Simulation summary

We ran r2SCAN+rVV10 on BaBiSb (No. 63) and found that its electric field gradient (EFG) V<sub>zz</sub> at barium nuclei is -1.74 ×10²¹ V/m², its η of the EFG at Ba is 0.38, its absolute value of the nuclear quadrupole coupling constant of barium is 9.92 MHz, its highest nuclear quadrupole resonance frequency of barium is 5.08 MHz, its electric field gradient (EFG) V<sub>zz</sub> at bismuth nuclei is -97.3 ×10²¹ V/m² and its η of the EFG at Bi is 0.10. When Ag3Au12Zn (P4/mmm) is calculated with DFT (r2SCAN), the wavelength of the dip in R(λ) is 460 nm and the reflectance R(λ<sub>dip</sub>) is 40 %.